crystal & space group & system & method & result \\
\hline
ordered Sn0.4Si0.6 & Imma, orthorhombic & lattice fixed to that of Ge2Si3 & DFT-r2SCAN & electronic DOS in a window of about ±0.2 eV centered on the Fermi energy 0.048 states/eV per atom \\
Mg3La3CoPd2 & P-62m, hexagonal & - & N12 & electronic DOS in a window of about ±0.2 eV centered on the Fermi energy 0.846 states/eV per atom \\
Nb2Pt & I4/mcm, tetragonal & - & DFT-r2SCAN & electronic DOS in a window of about ±0.2 eV centered on the Fermi energy 0.857 states/eV per atom \\
YCuGe & P-6m2, hexagonal & - & DFT-PBEsol & electronic DOS in a window of about ±0.2 eV centered on the Fermi energy 0.538 states/eV per atom; mean carrier speed at the Fermi energy 5.168 10⁵ m/s \\